monoclinic Zr$_{6}$Ni$_{2}$N (C2/m, monoclinic) / r²SCAN / mass density 6.96 g/cm^3 / signed distance to the hull of all other phases (positive above) 11 meV/atom / cohesion energy 6.03 eV per atom / total density of states (TDOS) at E$_{F}$ 0.72 per eV per atom
chalcopyrite GaAlAs2 (I-42d) / r2SCAN+rVV10 / mass density 4.52 g/cm^3 / signed distance to the hull of all other phases (positive above) 4 meV/atom / cohesion energy 3.74 eV per atom
cubic ordered CoGa$_{0.5}$Al$_{0.5}$ (Fm-3m, cubic) / r²SCAN / mass density 7.75 g/cm^3 / signed distance to the hull of all other phases (positive above) 2 meV/atom / cohesion energy 4.32 eV per atom / total density of states (TDOS) at E$_{F}$ 0.21 per eV per atom
monoclinic SbAsSe$_{3}$ (P2$_{1}$/c, monoclinic) / r2SCAN+rVV10 / mass density 5.23 g/cm^3 / signed distance to the hull of all other phases (positive above) 19 meV/atom / cohesion energy 2.99 eV per atom
tetragonal MgBeSi$_{2}$P$_{4}$ (I-4, tetragonal) / LAK / mass density 2.34 g/cm^3 / signed distance to the hull of all other phases (positive above) 52 meV/atom
orthorhombic Zr$_{3}$Cu$_{4}$Ge$_{4}$ (Immm, orthorhombic) / PBEsol / mass density 8.03 g/cm^3 / signed distance to the hull of all other phases (positive above) 19 meV/atom / total density of states (TDOS) at E$_{F}$ 0.46 per eV per atom
α-ZrSi / r²SCAN / mass density 5.61 g/cm^3 / signed distance to the hull of all other phases (positive above) -102 meV/atom / cohesion energy 6.16 eV per atom / total density of states (TDOS) at E$_{F}$ 0.22 per eV per atom; vs experimental value: density 5.56 g/cm³ (B27 orthorhombic)
tetragonal ErAgTe$_{2}$ (P-42$_{1}$m, tetragonal) / HSE06+D3 / mass density 8.10 g/cm^3 / signed distance to the hull of all other phases (positive above) -26 meV/atom; vs experimental value: density 7.6 g/cm³ (tetragonal, AgGdTe2 type, single crystal, X-ray)
monoclinic Hg$_{3}$In$_{2}$Te$_{6}$ (C2, monoclinic) / r2SCAN+rVV10 / mass density 6.95 g/cm^3 / signed distance to the hull of all other phases (positive above) 2 meV/atom / cohesion energy 2.35 eV per atom
MgZn3O4 (Cm) / r²SCAN / mass density 5.00 g/cm^3 / signed distance to the hull of all other phases (positive above) 25 meV/atom / cohesion energy 4.13 eV per atom
monoclinic Y$_{2}$P$_{4}$O$_{13}$ (C2/c, monoclinic) / r²SCAN / mass density 3.06 g/cm^3 / signed distance to the hull of all other phases (positive above) 44 meV/atom / cohesion energy 5.96 eV per atom
Ruddlesden–Popper Sr3Ti2O7 (I4/mmm) / r2SCAN+U+rVV10 / mass density 5.08 g/cm^3 / signed distance to the hull of all other phases (positive above) -2 meV/atom
orthorhombic BaEr$_{2}$CoO$_{5}$ (Immm, orthorhombic) / r2SCAN+U / mass density 8.35 g/cm^3 / signed distance to the hull of all other phases (positive above) 17 meV/atom
tetragonal TlInTe$_{2}$ / r2SCAN+rVV10 / mass density 7.27 g/cm^3 / signed distance to the hull of all other phases (positive above) -78 meV/atom / cohesion energy 2.98 eV per atom
LiCdSb (P63mc) / r²SCAN / mass density 5.43 g/cm^3 / signed distance to the hull of all other phases (positive above) 48 meV/atom / cohesion energy 2.16 eV per atom
monoclinic Ho$_{5}$Ir$_{2}$O$_{12}$ (C2/m, monoclinic) / r²SCAN / mass density 9.43 g/cm^3 / signed distance to the hull of all other phases (positive above) 13 meV/atom / total density of states (TDOS) at E$_{F}$ 0.24 per eV per atom